First-principles data

With SevenNet-0 (machine-learned potential), we obtain for CsCl-type CuPd (-2% biaxial strain parallel to (001)) (remark: without LO-TO splitting) an ω_max(Γ) of 198 cm⁻¹.
With r²SCAN, we obtain for orthorhombic TiPtSi2 (Pmn2_1) (-3% biaxial strain parallel to (100)) a calculated electronic band gap of 0.00 eV.
With PET-OMAD-S (machine-learned potential), we obtain for trigonal Y3C2I (P-3m1) a ΔHf of -0.74 eV/atom.
Calculations on monoclinic Hf2ZrS6 (C2/m) (-0.5% biaxial strain parallel to (001)) with DFT-LDA yield a harmonic average of the effective mass of holes over crystal directions of 0.595 m_0.